Computed values

| Formula | Theory | Remark | Result |
|---|---|---|---|
| a single C adatom on bare GaN(10-10) | r2SCAN+rVV10 | - | shortest interatomic distance to N at the top of the lowest hopping barrier 1.28 Å; height above the topmost atom of the clean surface at the saddle point of the lowest-barrier hop -0.02 Å; q_Bader at the saddle point of the easiest hop 0.44 e; absolute value of the Hirshfeld-projected spin moment on the adatom, easiest-hop TS 0.00 Bohr magnetons |
| a single Cu adatom on bare AlN(10-10) | r2SCAN+rVV10 | - | shortest interatomic distance to N at the top of the lowest hopping barrier 2.27 Å; height above the topmost atom of the clean surface at the saddle point of the lowest-barrier hop 1.30 Å; q_Bader at the saddle point of the easiest hop 0.01 e; absolute value of the Hirshfeld-projected spin moment on the adatom, easiest-hop TS 0.37 Bohr magnetons |
| single Hf adatom on clean TiN(100) | r2SCAN+rVV10 | the program warned about an electronic state | distance to the closest N atom at the energetically most favorable site 1.99 Å; elevation above the unadsorbed surface's outermost atom at the energetically lowest site 1.97 Å; Bader charge at the preferred adsorption site 0.40 e; Hirshfeld spin moment (absolute value) of the adsorbed atom at its global-minimum adsorption site 0.76 Bohr magnetons |
| isolated Ru adatom on Ru(0001) with 0.25 ML N | DFT-PBEsol | functionals disagree on its spin; the added element's arrangement is assumed | distance to the closest N atom at the energetically most favorable site 1.85 Å; elevation above the unadsorbed surface's outermost atom at the energetically lowest site 0.80 Å; Bader charge at the preferred adsorption site 0.30 e; Hirshfeld spin moment (absolute value) of the adsorbed atom at its global-minimum adsorption site 0.00 Bohr magnetons |
| isolated Ru_ad on Cu(100) with a 1/4 ML N adlayer | r2SCAN+rVV10 | the added element's arrangement is assumed | distance to the closest N atom at the energetically most favorable site 1.73 Å; elevation above the unadsorbed surface's outermost atom at the energetically lowest site 1.36 Å; Bader charge at the preferred adsorption site 0.72 e; Hirshfeld spin moment (absolute value) of the adsorbed atom at its global-minimum adsorption site 0.47 Bohr magnetons |